Calculated properties

TlPuH2Cl8 (space group P-1, triclinic) / r2SCAN+rVV10 / sizes of spin moments (with spin-orbit coupling, Pu): 2.95 μB / net spin moment (with spin-orbit coupling): 2.86 μB per formula unit
K2Ru(NO)(NO2)2Cl3 (space group P2_1/m, monoclinic) / r2SCAN / shear modulus: 6.6 GPa / Young's modulus: 17.5 GPa / Poisson ratio: 0.32 / density: 2.55 g/cm³ / hydrostatic bulk modulus: 14.5 GPa / universal anisotropy index: 2.4
PtSe2 (space group Pnma) / r2SCAN / energy above hull: 88 meV/atom / cohesive energy: 3.95 eV/atom / density: 9.04 g/cm³ / formation energy with spin-orbit coupling: -0.362 eV/atom; vs experiment: PtSe2 (P-3m1): density 9.53 g/cm³
rubidium periodate (space group I4_1/a, tetragonal) / r2SCAN / shear modulus: 10.9 GPa / Young's modulus: 28.3 GPa / Poisson ratio: 0.29 / density: 4.02 g/cm³ / hydrostatic bulk modulus: 22.7 GPa / universal anisotropy index: 0.68; vs experiment: density 3.918 g/cm³ (289 K)
PbCrIO6 (space group P312, trigonal) / r2SCAN / electron mass (in the ab plane): 1.6 m_e / electron mass (along c): 1.1 m_e
Sr2Ni4AlGe3 (space group P-4m2, tetragonal) / r2SCAN / unscreened plasma energy of free electrons: 4.35 eV / least unscreened plasma energy over polarisations: 3.29 eV / lowest plasmon: 14.55 eV / plasmonic quality −ε1/ε2 at 633 nm: 0.55 / sunlight absorbed by an opaque piece: 37 % / daylight through a 10 nm film: 39 %
LaNi2Sn2 (space group P4/nmm, tetragonal) / r2SCAN / colour CIELAB (L*): 72 / colour CIELAB (a*): 3 / colour CIELAB (b*): 5 / colour CIELAB (C*): 6
Rb2Tl3NpS6 (space group C2/m, monoclinic) / HSE06 / calculated band gap: 1.7 eV
lithium orthotantalate (space group I4/mmm, tetragonal) / r2SCAN / mean Bader basin volume (Li): 2.8 Å³ / mean Bader basin volume (Ta): 9.0 Å³ / mean Bader basin volume (O): 13.5 Å³
cristobalite-like GeSe2 (space group I-42d) / r2SCAN+rVV10 / gap slope with pressure: -188 meV/GPa / calculated gap slope with log volume: 3.86 eV / calculated least direct gap slope with log volume: 0.87 eV / hydrostatic bulk modulus: 20.5 GPa
Zr2Ti3S2 (space group C2/m, monoclinic) / r2SCAN / colour CIELAB (L*): 78 / colour CIELAB (a*): 1 / colour CIELAB (b*): 0.00 / colour CIELAB (C*): 1
Mo2RuPd (space group I4/mmm, tetragonal) / r2SCAN / electrons per atom (filled shells, Mo 4d): 5.2 / band centre from the Fermi level (filled shells, Mo 4d): -2.79 eV / electrons per atom (filled shells, Ru 4d): 7.2 / band centre from the Fermi level (filled shells, Ru 4d): -2.82 eV / electrons per atom (filled shells, Pd 4d): 9.0 / band centre from the Fermi level (filled shells, Pd 4d): -4.21 eV
NbPdAs2 (space group Pnma, orthorhombic) / r2SCAN / reflectance (450 nm): 47 % / reflectance (550 nm): 48 % / reflectance (633 nm): 50 % / reflectance (650 nm): 51 %
ordered Ba0.5Ca0.5AuAl (space group P-3m1, trigonal) / r2SCAN / states at the Fermi level per eV per atom of its element (Ba 5d): 0.59 / states at the Fermi level per eV per atom of its element (Ca 3d): 0.49 / states at the Fermi level per eV per atom of its element (Au 5d): 0.096 / states at the Fermi level per eV per atom of its element (Al 3p): 1.12
Ni2IrCu (space group Cmmm) / r2SCAN / states at Fermi level with spin-orbit coupling: 1.01 per eV per atom / cohesive energy with spin-orbit coupling: 4.83 eV/atom
Na2Be2Si3O9 (space group Pnma, orthorhombic) / r2SCAN / electron mass (along a): 0.51 m_e / electron mass (along b): 0.52 m_e / electron mass (along c): 0.53 m_e